First-principles data

## α-cristobalite SiO2(101) slab with single (Q3) silanols at a coverage of 4.9 nm⁻², Si atom (in a molecule with no bond to the surface; bonded to 3 O and C) of intact adsorbed SiMe(OMe)3, coverage 0.61 per nm²
r²SCAN ΔSCF on r²SCAN+rVV10 geometries results
remark: its lab check passed, but had no case like this
Si 2p3/2 core ionization energy (relative to the vacuum level of the surface with no adsorbate, calibrated using one experimental peak): 108.25 eV
ΔEB(Si 2p3/2) relative to the substrate line: -0.39 eV
initial-state contribution to the substrate-referenced silicon 2p3/2 binding-energy shift: -0.36 eV
relaxation contribution to the Si 2p3/2 chemical shift with respect to the substrate peak: -0.03 eV

## bare Ru(0001), ordered monolayer of C6H6O (R-OH → RO* + ½ H2, R = phenyl), 3.17 molecules per nm², 1 per cell
rev-vdW-DF2 results
remark: this kind of calculation missed its lab check; such tilts were far too large; a ring has leant over, and binds through its carbons
tilt angle of the tails relative to the surface normal: 68 °